First-principles data

Calculations on C10H7F2N3O (space group P-1) with r2SCAN+rVV10 yield an electron DOS effective mass of 18 m_e, an effective density of states at the conduction band edge at room temperature of 1.9e+21 cm⁻³, an E_CB2 − E_CB1 of 0.11 eV, an effective hole mass of 3.0 m_e, a m_h* (DOS) of 4.4 m_e and a N_V (300 K) of 2.3e+20 cm⁻³.